DFT results

| Crystal | Space group | System | Theory | Result |
|---|---|---|---|---|
| molybdenum sulfide (MoS₂) | - | recoil event initiated on the sulfur sublattice, 2H polytype, bonded to 3 Mo, 150-atom cell at 0 K, at r2SCAN+rVV10's lattice, kicked along [0.7 0.3 -1 0.48], 31° from pointing at a bonded neighbour, on a line that passes 0.8 Å from the S atom 4.4 Å ahead, one trajectory after a recoil of 51.4 eV | r2SCAN molecular dynamics | instantaneous KE of the primary recoil (t = 3.88 fs) 46.32 eV; instantaneous KE of the primary recoil (t = 5.25 fs) 41.32 eV; instantaneous KE of the primary recoil (t = 8.29 fs) 29.29 eV; instantaneous KE of the primary recoil (t = 11.81 fs) 25.59 eV; instantaneous KE of the primary recoil (t = 17.3 fs) 24.40 eV; instantaneous KE of the primary recoil (t = 26.81 fs) 12.18 eV |
| cubic gallium antimonide (GaSb) | F-43m | recoil event initiated on the antimony sublattice, bonded to 4 Ga, 144-atom cell at 0 K, kicked along [-0.08 -1 -0.75], 33° from pointing at a bonded neighbour, on a line that passes 0.7 Å from the Sb atom 4.3 Å ahead, one trajectory after a recoil of 17.2 eV | r2SCAN molecular dynamics | instantaneous KE of the primary recoil (t = 7.33 fs) 16.47 eV; instantaneous KE of the primary recoil (t = 11.77 fs) 15.25 eV; instantaneous KE of the primary recoil (t = 16.41 fs) 13.42 eV; instantaneous KE of the primary recoil (t = 24.06 fs) 10.28 eV; instantaneous KE of the primary recoil (t = 35.81 fs) 8.14 eV; instantaneous KE of the primary recoil (t = 51.71 fs) 5.92 eV |